| formula | space group | method | elastic constant C33 [GPa] | elastic constant C44 [GPa] | elastic constant C66 [GPa] |
|---|---|---|---|---|---|
| C14 TiCr2 | P63/mmc | optB86b-vdW | 301 | 55.6 | 87.8 |
| spinel-type K2Zn(CN)4 | - | LAK | 30.7 | 0.7 | 0.7 |